Task: estimate the r²SCAN ΔSCF on r²SCAN+rVV10 geometries result for a surface Si atom (bonded to H and 3 O; 1.5 Å below the adsorbate-free surface's top heavy atom) beside reacted SiH4 (split into SiH3 (on O) and H (on Si)) on dried amorphous SiO2 surface with strained, exposed Si and a free OH density of 1.4 nm⁻² (θ = 0.69 nm⁻²) (remark: its lab check passed, but had no case like this; one small patch, and a learned potential made the glass; the surface is metastable, as it has a lower form; other products may be lower).
Answer: Si 2p3/2 XPS peak position on a binding-energy scale zeroed at the adsorbate-free surface's vacuum level and calibrated with one measured line 108.69 eV, Si 2p3/2 BE shift from the substrate signal -0.12 eV, Si 2p3/2 initial-state shift vs. the substrate line -0.07 eV and Si 2p3/2 final-state shift vs. the substrate line -0.05 eV

Q: What does PBEsol ΔSCF on r²SCAN+rVV10 geometries give for a surface Si atom (bonded to 3 Si, and to Cl of the adsorbate; 1.6 Å below the adsorbate-free surface's top heavy atom) beside reacted HfCl4 (split into Cl3FHf (with F from the slab, on F) and Cl (on Si)) on F-capped Si(111) with F bonded 1:1 to the top-layer Si atoms (θ = 0.87 nm⁻²) (remark: its lab check passed, but had no case like this; an idealized termination; other products may be lower)?
A: The Si 2p3/2 XPS peak position on a binding-energy scale zeroed at the adsorbate-free surface's vacuum level and calibrated with one measured line is 106.72 eV and the Si 2p3/2 BE shift from the substrate signal is 0.66 eV.